Computed values

| Compound | Symmetry | Case | Functional | Remark | Substitution energy E_sub [eV] |
|---|---|---|---|---|---|
| γ2-Mn5Al8 | R3m | Mg substituting for Mn (next to 6 Al and 6 Mn), 1 in 10 | r²SCAN | - | 0.78 |
| MoSn2 | I4/mcm | Ge substituting for Sn, 1 in 16 | LDA | - | 0.13 |
| Sr-Mg-Ni-Ga compound SrMgNiGa | R3m | lanthanum incorporated on the strontium sublattice, on 1 of 8 sublattice sites | GAM | doubtful: it includes the strain energy of another functional's geometry | -0.48 |
| Nb5Se4 (niobium selenide) | I4/m | chlorine incorporated on the selenium sublattice, on 1 of 12 sublattice sites | r²SCAN+SOC | doubtful: it includes the strain energy of another functional's geometry | 1.12 |
| Ca2Ni4AlSi3 (calcium nickel aluminum silicide) | C222 | germanium incorporated on the silicon sublattice (4-fold site), on 1 of 9 sublattice sites | r²SCAN | - | 0.19 |
| VW3S7Se | P3m1 | tellurium incorporated on the selenium sublattice, on 1 of 4 sublattice sites | MACE-MPA-0 (machine-learned potential) | doubtful: it includes the strain energy of another functional's geometry | 0.81 |
| RhCuSe4 (rhodium copper selenide) | P2/m | iron incorporated on the copper sublattice, on 1 of 4 sublattice sites | WC | doubtful: it includes the strain energy of another functional's geometry | 0.12 |
| TaHfS2Se2 | P3m1 | chlorine incorporated on the sulfur sublattice (next to 3 Hf), on 1 of 8 sublattice sites | PET-OMat-S (machine-learned potential) | doubtful: it includes the strain energy of another functional's geometry | -0.29 |
| hexagonal close-packed aluminium | - | zinc on a lattice site, on 1 of 48 sublattice sites | LDA | doubtful: it includes the strain energy of another functional's geometry | 0.14 |
| MgPd9Zn2 | P4/mmm | Hg substituting for Zn, 1 in 8 | r²SCAN+SOC | doubtful: it includes the strain energy of another functional's geometry | 0.67 |
| Pb4Cd2SnTe7 (lead cadmium tin telluride) | Cm | antimony incorporated on the lead sublattice (site 2 of 4), on 1 of 12 sublattice sites | MACE-MPA-0 (machine-learned potential) | - | 0.56 |
| Ca2AgCu4As3 | C222 | Se substituting for As (4-fold site), 1 in 9 | PBEsol | - | -0.09 |
| InAl2As3 (indium aluminum arsenide) | P1 | phosphorus incorporated on the arsenic sublattice (site 6 of 6), on 1 of 12 sublattice sites | TPSS | doubtful: it includes the strain energy of another functional's geometry | -0.17 |
| As2Se3 | C2/m | Co substituting for As (3-fold site), 1 in 12 | r²SCAN | doubtful: it includes the strain energy of another functional's geometry | 0.45 |
| Y-Ru-Ni-Ga compound Y2RuNiGa4 | Amm2 | tantalum incorporated on the yttrium sublattice (next to 10 Ga and 3 Ni), on 1 of 8 sublattice sites | HSE06 | - | 1.89 |
| Pt2TiSe3Te3 | P3m1 | chlorine incorporated on the tellurium sublattice (site 3 of 3), on 1 of 12 sublattice sites | r²SCAN+rVV10 | doubtful: it includes the strain energy of another functional's geometry | -0.10 |
| niobium(II) sulfide | P3m1 | cobalt incorporated on the niobium sublattice, on 1 of 18 sublattice sites | PET-OMat-S (machine-learned potential) | - | 1.10 |
| Pb2ZrNbO6 (lead zirconium niobium oxide) | R3m | silver incorporated on the lead sublattice (site 1 of 2), on 1 of 8 sublattice sites | r²SCAN+SOC | doubtful: it includes the strain energy of another functional's geometry | -0.21 |
| Hf-Rh-Sn compound Hf6RhSn2 | P-62m | scandium incorporated on the hafnium sublattice (13-fold site), on 1 of 18 sublattice sites | PBEsol | - | -0.20 |
| TiZrSeTe3 | Pm | aluminum incorporated on the titanium sublattice, on 1 of 4 sublattice sites | r²SCAN+D3(BJ) | - | 1.74 |
| In4GaAl3P8 (indium gallium aluminum phosphide) | Cm | thallium incorporated on the aluminum sublattice (site 2 of 2), on 1 of 6 sublattice sites | r²SCAN | - | 1.88 |
| ZrTaSn2S8 (zirconium tantalum tin sulfide) | P2/m | indium incorporated on the tin sublattice (site 2 of 2), on 1 of 4 sublattice sites | rVV10 | - | 0.19 |
| MgCd3Hg2Te6 (magnesium cadmium mercury telluride) | P1 | zinc incorporated on the mercury sublattice (site 1 of 2), on 1 of 4 sublattice sites | SevenNet-0 (machine-learned potential) | - | -0.58 |
| kotulskite (palladium monotelluride) | - | germanium incorporated on the palladium sublattice, on 1 of 16 sublattice sites | r²SCAN | doubtful | 1.29 |
| A15 SnTa3 | - | iridium incorporated on the tin sublattice, on 1 of 8 sublattice sites | optPBE-vdW | doubtful: it includes the strain energy of another functional's geometry | -1.38 |
| purple plague (gold dialuminide) | - | magnesium incorporated on the aluminum sublattice, on 1 of 32 sublattice sites | PBEsol | doubtful | 0.07 |
| Al3Ga4N5P2 | Cm | mercury incorporated on the gallium sublattice (site 3 of 4), on 1 of 8 sublattice sites | r²SCAN+D3(BJ) | - | 3.51 |
| Li2BaMg2Si2 (lithium barium magnesium silicide) | R-3m | cadmium incorporated on the lithium sublattice, on 1 of 14 sublattice sites | r²SCAN | - | 0.50 |
| KSrNb2O6 | Cmmm | B substituting for O (site 2 of 2), 1 in 18 | r²SCAN | - | 8.77 |
| SnHgAg2S3Se | Cm | chlorine incorporated on the sulfur sublattice (site 1 of 2), on 1 of 12 sublattice sites | r²SCAN+D3(BJ)-ATM | doubtful: it includes the strain energy of another functional's geometry | 0.18 |
| Sn7Ge6Si3 | Pm | indium incorporated on the tin sublattice (site 1 of 7), on 1 of 14 sublattice sites | r²SCAN+rVV10 | - | 0.17 |
| Ag5Al2 | P-1 | In substituting for Al, 1 in 8 | N12 | doubtful: it includes the strain energy of another functional's geometry | 0.08 |